VCdI4 [C2/m] / r2SCAN+D3(BJ) / magnetization M 0.50 μB per atom
MnSO4 [C2/c] / HSE06 hybrid DFT (remark: not the ground state) / strong optical absorption onset E_onset at 10 μm⁻¹ 7.918 eV / reflectance at 589 nm 5.429 % / n at 589 nm 1.608 / extinction coefficient at 589 nm 0.000 / n at 193 nm 1.760 / extinction coefficient at 193 nm 0.001
GeSnSeTe [P63mc] / rev-vdW-DF2 (remark: doubtful: the gap is so narrow that the bands may be inverted) / hole eff. mass (directional harmonic avg.) 0.412 m0
Sn5MgSe6 [C2/m] / DFT (PBEsol) / atomic volume 25.5 Å3/atom
Pd3Mn2Ge [P-3m1], at 6 GPa / HSE06 hybrid DFT / polycrystalline transverse sound velocity 2.006 km/s / Debye temperature (elastic) 276.2 K
TaZr2Te6 [C2/m] / rev-vdW-DF2 / calculated band gap E_g 0.00 eV
Pt5Co3 [Pmm2] / HSE06 hybrid DFT (remark: doubtful: the cell isn't fully relaxed) / calculated band gap E_g 0.00 eV
Pt5Mn4 [I4/mmm] / PET-OMat-S (machine-learned potential) (remark: not the ground state) / formation energy -0.31 eV atom⁻¹